Calculated properties

When the gas-phase dissociative ionization e⁻ + Fe(allyl)2 → Fe(allyl) + allyl⁺ + 2 e⁻ is calculated with PBE0-D3(BJ)//ωB97X-D3(BJ) (remark: not checked against measurements; a ground state's spin is unsure), the thermochemical threshold Eth(0 K) is 11.21 eV.

When the gas-phase dissociative ionization e⁻ + AlH(OtBu) → Al(OtBu) + H⁺ + 2 e⁻ is calculated with CCSD(T)//ωB97X-D3(BJ) (remark: not checked against measurements), the thermochemical threshold Eth(0 K) is 15.01 eV.

When the gas-phase dissociative ionization e⁻ + TaCl5(py) → TaCl5 + pyridine⁺ + 2 e⁻ (py: pyridine) is calculated with B2GP-PLYP-D3(BJ)//ωB97X-D3(BJ) (remark: not checked against measurements), the thermochemical threshold Eth(0 K) is 10.54 eV.

When the fragmentation of gaseous RhH(OAc)2 into RhH(OAc) and OAc⁻ upon electron capture is calculated with ωB97M-V//ωB97X-D3(BJ) (remark: not checked against measurements), the thermochemical threshold Eth(0 K) is 0.89 eV.

We ran PBE0-D3(BJ)//ωB97X-D3(BJ) on the reaction W(CO)2(N2)(g) + e⁻ → W(CO)2⁺(g) + N2(g) + 2e⁻ (remark: not checked against measurements; a ground state's spin is unsure) and found that its thermochemical threshold Eth(0 K) is 8.88 eV.

We ran r²SCAN-D4//ωB97X-D3(BJ) on dissociative electron attachment to gas-phase TiCl3(NSi2H6) yielding Cl⁻ and TiCl2(NSi2H6) (remark: not checked against measurements) and found that its thermochemical threshold Eth(0 K) is 0.76 eV.

When the gas-phase ion-pair formation e⁻ + MoO2Cl(OtBu) → MoOCl(OtBu)⁺ + O⁻ + e⁻ is calculated with B2GP-PLYP-D3(BJ)//ωB97X-D3(BJ) (remark: not checked against measurements), the thermochemical threshold Eth(0 K) is 12.92 eV.

We ran CCSD(T)//ωB97X-D3(BJ) on the gas-phase electron-impact dissociative ionization e + C2H3 → C2H2⁺ + H + 2e (parent molecule: vinyl radical) (remark: not checked against measurements) and found that its thermochemical threshold Eth(0 K) is 12.84 eV.

When the electron-induced loss of a singly charged iodine cation from gas-phase C2H5I leaving neutral C2H5 and 2 free electrons (parent molecule: iodoethane) is calculated with B2GP-PLYP-D3(BJ)//ωB97X-D3(BJ) (remark: this method's mean absolute error is over its lab check's limit), the thermochemical threshold Eth(0 K) is 12.55 eV.

We ran CCSD(T)//ωB97X-D3(BJ) on the gas-phase ion-pair formation e⁻ + TaCl(OH) → Ta(OH)⁺ + Cl⁻ + e⁻ (remark: not checked against measurements; a ground state's spin is unsure) and found that its thermochemical threshold Eth(0 K) is 8.48 eV.

When the gas-phase ion-pair formation e⁻ + nOctSH → CH3CH2CH2CH2CH2CH2CH2CH2⁺ (rearranged) + SH⁻ + e⁻ (parent molecule: 1-octanethiol) is calculated with ωB97M-V//ωB97X-D3(BJ) (remark: not checked against measurements), the thermochemical threshold Eth(0 K) is 7.62 eV.

We ran CCSD(T)//ωB97X-D3(BJ) on formation of a rearranged SnI2⁺ ion via e⁻ + SnFI2 → SnI2⁺ + F + 2e⁻ in the gas phase (remark: not checked against measurements) and found that its thermochemical threshold Eth(0 K) is 11.91 eV.